Calculated properties

When N on S's site in 2H-MoS2 in P63/mmc (2H polytype, at the measured lattice, charge -1, atom: Mo with 1 N at 2.02 Å and 5 S at 2.41 to 2.42 Å, 2.0 Å from the defect) is calculated with HSE06 ΔSCF on r2SCAN geometries (remark: such values missed their lab check, which had only other elements), the Mo 3d XPS chemical shift relative to the defect-free host is -0.38 eV.
We ran PBEsol ΔSCF on r2SCAN geometries on a Mo atom (bonded to 1 O at 2.14 Å, 8 Mo at 2.64 to 3.17 Å and 1 Nb at 3.13 Å; bonded to the added Nb; in the electrode's outer plane) at Nb on Al's site (2.1 Å into the amorphous Al2O3 from the electrode's outer plane) in a stack of Mo(110)/a-Al₂O₃/Mo(110) (+6.2 O/nm²) (remark: atoms' shifts narrowly missed their lab check; one small model of the interface; the stack has a lower, rebuilt form) and found that its ΔBE (Mo 3d, same atom, with defect minus without) is -0.12 eV, its initial-state component of the Mo 3d CLS vs. the same atom in the defect-free cell is -0.11 eV and its final-state (screening) contribution to the Mo 3d binding energy shift relative to the same atom in the defect-free structure is -0.01 eV.